Relaxed structures from a DFT study of the gas-phase oxidative addition Ru(PhEt) + Cl2 → Ru(PhEt)Cl2; PhEt: ethylbenzene

They can include metastable forms and fragments. Learned potentials proposed many of the starting structures.

A free molecule (8 C, 2 Cl, 10 H and 1 Ru atoms, singlet), relaxed in ωB97X-D3(BJ):
21
pbc="F F F"
Ru -0.749 -1.244 0.056
C -0.398 2.344 1.299
H -1.314 1.76 1.479
H -0.574 3.008 0.438
H -0.218 2.987 2.173
C 0.799 1.423 1.075
H 1.695 2.014 0.811
H 1.044 0.895 2.01
C 0.619 0.377 -0.002
C -0.294 0.551 -1.084
H -0.925 1.438 -1.12
C -0.566 -0.518 -1.962
H -1.391 -0.437 -2.672
C 0.118 -1.763 -1.807
H -0.183 -2.625 -2.406
C 1.131 -1.906 -0.822
H 1.589 -2.88 -0.649
C 1.359 -0.852 0.086
H 2.004 -1.02 0.951
Cl -2.874 -0.595 0.587
Cl -0.873 -2.957 1.561

The products' complex (8 C, 2 Cl, 10 H and 1 Ru atoms, triplet), relaxed in ωB97X-D3(BJ):
21
pbc="F F F"
Ru -1.369 0.269 0.851
C 1.531 -2.269 0.049
H 0.828 -2.42 0.883
H 1.79 -3.257 -0.359
H 2.459 -1.826 0.443
C 0.891 -1.407 -1.035
H 0.039 -1.948 -1.475
H 1.607 -1.222 -1.856
C 0.376 -0.065 -0.566
C -0.712 0.551 -1.282
H -1.148 0.011 -2.124
C -1.226 1.811 -0.922
H -2.035 2.268 -1.495
C -0.789 2.375 0.29
H -1.276 3.264 0.692
C 0.288 1.774 1.017
H 0.605 2.22 1.962
C 0.934 0.618 0.537
H 1.768 0.189 1.093
Cl -2.214 -1.808 0.494
Cl -2.347 0.872 2.805
